DFT results

PbSn in P3m1 / DFT-PBE / cell volume per atom 33.8 Å3/atom